LiNbO3-type ZnTiO3 [R3c] by r2SCANh -> static permittivity 32 [experiment: ZnTiO3 (R-3): static permittivity = 19 (microwave dielectric resonator)]
orthorhombic AgGdO6Ti2 [Cmc21] by r2SCAN, with HSE06's ε∞ -> static permittivity 49
Al7O3(PO4)5 [P1] by r²SCAN -> static permittivity 5
K2Mg2(SO4)3 [P213] by HSE -> static permittivity 7